DFT results

O vacancy with added 2 H near the interface of SiO2 on the polar faces of 4H-SiC, 3.1 Å into a-SiO2 from interface 1, SiO2/4H-SiC(0001) (Si face); r²SCAN (remark: one site in one model; its depth differs with its charge; the same calculation in HSE06 missed its lab check); ε(+2/0) − E_VBM, 4H-SiC: 0.27 eV
alpha-quartz SiO2 (P3221, No. 154), Sn–vacancy complex (Sn_Si–Va_Si), N↑ − N↓ equivalent to 1 μB at q = -1 and 0 μB at q = -2, higher-lying local minimum at q = -2; HSE (remark: the same atoms are lower as another defect; it has rearranged away from the named sites); mass-weighted structural difference ΔQ = (Σ m_i ΔR_i²)^½ between charge states -1 and -2: 8.77 amu^½ Å; ΔR_max between charge states -1 and -2: 1.09 angstrom
organosilicate glass (SiCOH) with one methyl group to three Si (modelled as Si30C10O55H30), reaction Si-O + HBr → Si-Br + H-O of one molecule with one Si-O bond, at one 1.63 Å bond picked for a low product, with the attacked Si bonded to 3 O and 1 C, and the leaving O to 2 Si at an angle of 151° to the bond; rev-vdW-DF2 on r2SCAN+rVV10 geometries (remark: the same calculation in r2SCAN+rVV10 missed its lab check on reaction energies; the glass is a bond-switching model); ΔE_r with respect to the isolated gas molecule and the empty glass host (exothermic if < 0): -0.31 eV
Ga interstitial near the amorphous HfO2/amorphous InGaZn4O7 interface, distance to interface 2 = 0.1 Å, in a-HfO2, CN(O) = 5 at q = +3, CN(O) = 5 at q = +1; TASK (remark: one site in one model; shallow levels aren't counted); only stable charge state within the gap of amorphous InGaZn4O7: 3 e
SiMe3(OH) adsorbed on bare monoclinic ZrO2(-111), coverage 0.75 per nm², intact; rev-vdW-DF2//r2SCAN+rVV10 (remark: not checked against measurements; at best metastable, as a reacted form is lower in r2SCAN+rVV10); E_ad (negative values indicate attraction to the surface): -1.50 eV
reactant complex of the gas-phase ligand exchange Ir(hfac)(CO)2 + AlCl3 → IrCl(CO)2 + Al(hfac)Cl2, singlet; hfac: hexafluoroacetylacetonate; ωB97M-V//ωB97X-D3(BJ) (remark: not checked against measurements); ΔH_298 with respect to the isolated reactants: -65.7 kJ mol⁻¹
hydroxylated monoclinic HfO2(-111), with 2.3 terminal OH and 2.3 bridging OH per nm², band of the bend of CH bonded to two C and Ru (the 4th highest in wavenumber of 4 such; 6 modes per cell) at the reacting site after the step O-H* + Ru(EtCp)(dmpd) → O-Ru(EtCp)* + Hdmpd (dmpd = 2,4-dimethylpentadienyl), 1.3 nm² cell; rev-vdW-DF2 (remark: not checked against measurements; the product may have lower forms); I_IR per cell (E ⊥ surface): 16 km/mol
gas-phase ion-pair formation e⁻ + CrO2(NEtMe)2 → CrO2(NEtMe)⁻ + NEtMe⁺ (rearranged) + e⁻; ωB97M-V//ωB97X-D3(BJ) (remark: not checked against measurements; far from the other functionals; the double hybrid and the other functionals disagree); 0 K thermochemical threshold energy: 5.11 eV
clean TiN(100) surface, ordered monolayer of the carboxylic acid C7H5F9O2 (R-COOH → RCOO* + ½ H2, R = 1H,1H,2H,2H-perfluorohexyl), areal density 2.8 nm⁻², 1-molecule supercell; rev-vdW-DF2 (remark: not checked against measurements); ΔE_rxn per molecule (vs uncoated surface + gas, negative if favourable): -2.57 eV; SAM formation energy per area vs the unfunctionalized surface and gas-phase precursor (favorable when negative): -7.2 eV/nm²; work function of the bare surface: 3.20 eV
Au_2 cluster on the clean RuAl(110) surface, unreacted with the surface; RPBE (remark: the same calculation in r2SCAN+rVV10 missed its lab check); energy of the heaped or upright form relative to the flat-lying form: 1.14 eV
In/Ir(111) (single adatom); transition-state theory on RPBE with r2SCAN+rVV10's prefactor (remark: the same calculation in r2SCAN+rVV10 missed its lab check on barriers; only a scale, as the barrier is under 3 kT); per-path rate constant for hopping in the lowest-barrier direction at 25 °C: 3.5e+11 s⁻¹; per-path rate constant for hopping in the lowest-barrier direction at 100 °C: 4.5e+11 s⁻¹; per-path rate constant for hopping in the lowest-barrier direction at 250 °C: 5.8e+11 s⁻¹; per-path rate constant for hopping in the lowest-barrier direction at 400 °C: 6.8e+11 s⁻¹
ordered Hf0.5Zr0.5O2 (Pc, No. 7), La–Y complex (La_Hf–Y_Hf), polar orthorhombic phase, Hf and Zr in alternate (001) planes, charge -1, spin 1/2, about C1 symmetry, nucleus: Zr with 7 O at 2.04 to 2.30 Å, 4.04 Å from the atom with the most spin; DD-PBE0 on HSE06 geometries (remark: this charge is never the stable one); ⁹¹Zr nuclear quadrupole coupling constant (NQCC): 23.4 MHz; ∫(ρ↑ − ρ↓) dV over the atom's Voronoi cell: 0.008 electrons
a-In-Ga-O (cation ratio In:Ga = 1:2), O atom (bonded to 1 In and 2 Ga; 2.69 Å from the defect) at an O vacancy holding one H (charge -1; as H on metal; the missing O was bonded to 3 Ga; nearest metals Ga at 1.6 Å, In at 2.2 Å, Ga at 2.3 Å, Ga at 2.9 Å and Ga at 3.4 Å); r²SCAN (remark: not checked against measurements; a learned potential made the glass; metals trap two of the electrons, and in HSE06 such forms are almost never as stable as charge +1; without the cell's charged background, about 0.2 eV higher per unit of positive charge; with the core hole its sign may differ); O 1s BE shift (initial state only) vs. mean O BE of the defect-free film: -0.48 eV; O 1s BE shift (initial state only, same atom, defective minus pristine): -0.02 eV
Ru(C6H6)(chd) adsorbed on Ru(10-15) precovered with 5.9 NH per nm², 1.69 nm² cell, chd: 1,3-cyclohexadiene; r2SCAN+rVV10//rev-vdW-DF2 (remark: the same calculation in rev-vdW-DF2 missed its lab check on clean surfaces; the layer rearranges into a higher form than its reference, and a lower one may exist; the search may have missed a lower arrangement of the layer); adsorption energy, with more negative values meaning stronger binding: -2.44 eV
product complex of Zr(N(CH3)2)4 + HI → Zr(N(CH3)2)3I + HN(CH3)2 (gas-phase protolysis), S = 0; ωB97X-D3(BJ); H-N bond distance (bond that forms during the reaction): 1.02 angstrom; H–N Mayer BO (bond made in the reaction): 0.94
InP (F-43m, No. 216), ordered alloy with C substituting for 1 of 8 In atoms, In7CP8 (R3m), uncharged cell, stretched in the [111] direction with all other strains free to relax; r²SCAN (remark: the cell distorts with no load, and only one orientation of that was followed; on a k-mesh that may miss the band edges); theoretical HOMO–LUMO gap under 0% tensile strain (zero if the dopant introduces carriers): 0.00 eV; theoretical HOMO–LUMO gap under 1% tensile strain (zero if the dopant introduces carriers): 0.00 eV; theoretical HOMO–LUMO gap under 2.5% tensile strain (zero if the dopant introduces carriers): 0.00 eV; theoretical HOMO–LUMO gap under 5% tensile strain (zero if the dopant introduces carriers): 0.00 eV; theoretical HOMO–LUMO gap under 7.5% tensile strain (zero if the dopant introduces carriers): 0.00 eV; theoretical HOMO–LUMO gap under 10% tensile strain (zero if the dopant introduces carriers): 0.00 eV